First-principles data

Calculations on [Cr(C₂H₈N₂)(OH)(H₂O)₃]²⁺(aq) (octahedral, quartet, ligand bound by 2 amine N; ligand, in any protonation state: ethylenediamine) with B3LYP-D4/C-PCM with 12 explicit outer waters yield an average Cr–N(amine) bond length of 2.083 Å, an average Cr–OH bond length of 1.926 Å, an average chromium–water bond length of 2.032 Å, a number of H-bonds donated by the solute to the outer waters of 7 and a total number of HBs accepted from the outer solvating waters of 4.